Simulation summary

Crystal; Space group; Case; Theory; Result
InNaO; P4/mmm; -; rSCAN; "N(E) within ~0.2 eV of EF 0.203 states/eV per atom; mean Fermi speed 5.807 10⁵ m/s"
ordered Ta0.75Nb0.25C; C2/m; under uniaxial strain of +1.6% in the [010] direction; WC; N(E) within ~0.2 eV of EF 0.342 states/eV per atom
CoPt2Ni2Si4; P3m1; -; DFT-r2SCAN; N(E) within ~0.2 eV of EF 0.455 states/eV per atom
HfPtS4; P-4m2; -; DFT-PBEsol; N(E) within ~0.2 eV of EF 0.505 states/eV per atom
Lu2SbBi; R-3m; -; PBEsol+D3(BJ); "N(E) within ~0.2 eV of EF 0.157 states/eV per atom; mean Fermi speed 7.530 10⁵ m/s"
IrSi; Pm-3m; -; DFT-PBEsol; N(E) within ~0.2 eV of EF 1.132 states/eV per atom
SrCu2Ge2; I4/mmm; using the LaCu2Ge2 cell parameters; DFT-PBEsol; "N(E) within ~0.2 eV of EF 0.308 states/eV per atom; directionally averaged bare plasma frequency 5.912 eV; basal-plane Drude plasma energy ħω_p 5.378 eV; ωp ∥ c 6.857 eV; bulk resistivity × MFP, directional mean 12.54 10⁻¹⁶ Ω m²; resistivity–mean free path product in the basal plane 14.41 10⁻¹⁶ Ω m²"
TaSrSe2; P-6m2; -; DFT (LDA); "N(E) within ~0.2 eV of EF 0.551 states/eV per atom; mean Fermi speed 3.482 10⁵ m/s"